Computed values

Within HSE06 + spin-orbit coupling, electrons in Bi2TeO6 (Cmce, #64) is found to have a max. power factor/τ (Seebeck magnitude ≥ 100 μV/K, T = 600 K) of 7.0 ×10¹⁰ W/(m K² s) and a max. power factor/τ (Seebeck magnitude ≥ 100 μV/K, T = 900 K) of 13 ×10¹⁰ W/(m K² s).
CaMnTeO6 (P312, #149) was studied in r²SCAN+U, where its energy above the hull (EAH) equals 0.0 meV per atom, its ρ equals 4.74 g/cm³ and its formation energy with SOC equals -2.045 eV per atom.
Ca3Si2O7 (P21/c, #14) was studied in DFT-r2SCAN, where its root-mean-square displacement of Ca along one axis at 0 K equals 0.048 Å, its root-mean-square displacement of Si along one axis at 0 K equals 0.042 Å and its root-mean-square displacement of O along one axis at 0 K equals 0.059 Å.
Ag2CuPS4 (I-4, #82) was studied in DFT-r2SCAN, where its powder d_eff equals 25.5 pm/V, its maximum SHG coefficient d for parallel pump and harmonic polarizations equals 34.9 pm/V and its Miller's rule coefficient Δ equals 0.100 pm/V.